vdW-DF2 predicts that a film, in (100) orientation, of IrHf2Si2 (about 8 Å thick (on the ordered crystal's own axes)) has a work function of 4.69 eV. HISS predicts that the (100) surface of CuIn in I4/m (9.4 Å film) has a work function of 4.17 eV. BEEF-vdW predicts that a (110)-oriented FeTaTi2 surface in P4/mmm, #123 (12.6 Å film) has a work function of 4.38 eV. DFT (PBEsol) predicts that a (11-20)-oriented AlAg3 surface in P-6m2, #187 (5.8 Å film) has a work function of 4.25 eV. optB86b-vdW gives the (10-10) surface of YbZnSn in P63mc (15.9 Å film) a work function of 4.48 eV. hybrid DFT (HSE06) gives a (010)-oriented InTiHf3 surface in Cmcm, #63 (11.3 Å film) a work function of 4.26 eV. DFT (PBEsol) gives the (110) surface of Ir3CuAl4 in P4/mmm (8.4 Å film) a work function of 5.06 eV. HSEsol predicts that a (001)-oriented Pd12W surface in Im-3, #204 (7.3 Å film) has a work function of 5.06 eV. DFT (PBEsol) predicts that a film, in (110) orientation, of Ni3Sr2 (about 9 Å thick, with La for the outermost Sr) has a work function of 3.08 eV. r2SCAN+SOC predicts that the (100) surface of Ti2Pd2In in P4/mbm (14.7 Å film) has a work function of 3.90 eV. optB88-vdW gives the (110) surface of Au8Zn2Sn in C2/m (7.7 Å film) (remark: doubtful: the cells may differ in a second way, such as a distortion that only some of them made, so their differences needn't come from the stated change) a work function of 4.76 eV. hybrid DFT (HSE06) gives a (10-10)-oriented Au2MgBa surface in R-3m, #166 (8.1 Å film) a work function of 3.10 eV. mTASK gives a film, in (100) orientation, of GaAg2BaGe (about 9 Å thick (on the ordered crystal's own axes)) a work function of 2.98 eV. DFT (r2SCAN) gives a (101)-oriented Sn4AgPd surface in P4/mmm, #123 (15.1 Å film) a work function of 4.28 eV. DFT (PBEsol) predicts that the (100) surface of CaMn2NP in Cmcm (7.1 Å film) has a work function of 3.77 eV. hybrid DFT (HSE06) gives a (100)-oriented Mo4V surface in C2/m, #12 (18.9 Å film) a work function of 4.14 eV.